Compound & Symmetry & System & Method & Remark & Result \\
\hline
HfZrTiNi₄As₃P & Pm & - & r2SCAN meta-GGA & - & minimum first-shell distance around As 2.358 Å; maximum first-shell bond length around arsenic 2.771 Å \\
In₂Al₆As₆BiSb & Cm & - & HSE06 hybrid DFT & - & minimum first-shell distance around As 2.451 Å; maximum first-shell bond length around arsenic 2.650 Å \\
Mg6Pd8SbAs & P2/m & - & r2SCAN meta-GGA & - & minimum first-shell distance around As 2.691 Å; maximum first-shell bond length around arsenic 2.729 Å \\
InGa2Al3As6 & P3m1 & - & HSE06 hybrid DFT & doubtful: the cell may not be fully relaxed & minimum first-shell distance around As 2.446 Å \\
CdAl₄As₂P₂S & Pm & - & HSE06 hybrid DFT & - & minimum first-shell distance around As 2.441 Å; maximum first-shell bond length around arsenic 2.572 Å \\
As3N5 & C2/c & - & r2SCAN meta-GGA & - & minimum first-shell distance around As 1.675 Å; maximum first-shell bond length around arsenic 1.860 Å \\
CaCu₆As₂ & P4/mmm & +2.25% shear strain between [110] and [001] & r2SCAN meta-GGA & doubtful: the k-mesh, or the interpolation on it, may be too coarse & minimum first-shell distance around As 2.395 Å; maximum first-shell bond length around arsenic 2.404 Å \\
InB5P3As3 & Cm & - & r2SCAN meta-GGA & - & minimum first-shell distance around As 2.010 Å; maximum first-shell bond length around arsenic 2.498 Å \\
Cd₂Sn₂AsSb₃ & C2 & - & r2SCAN meta-GGA & - & minimum first-shell distance around As 2.655 Å; maximum first-shell bond length around arsenic 2.671 Å \\